Within r2SCAN, CsInH4 (space group F-43m) is found to have a hole effective mass mh* harmonically averaged over directions of 1.246 mₑ.